First-principles data

We ran r2SCAN on r2SCAN+rVV10 geometries on a freestanding anatase (I41/amd) TiO₂ (110) slab with 18 cation layers (no adsorbates) (remark: not checked against measurements; these methods wrongly put other TiO2 phases below rutile) and found that its energy relative to the bulk rutile (P42/mnm) phase is 192.3 meV per cation and its energy of the crystal that it was cut from relative to the bulk rutile (P42/mnm) phase is -42.5 meV per cation.